Computed values

Calculations on Pd7Pt4Cu (space group P-3m1) with DFT (r2SCAN) yield a Pd–Cu nearest-neighbor distance of 2.60 angstrom, a Pd–Pd nearest-neighbor distance of 2.75 angstrom and a Pt–Pt nearest-neighbor distance of 2.75 angstrom.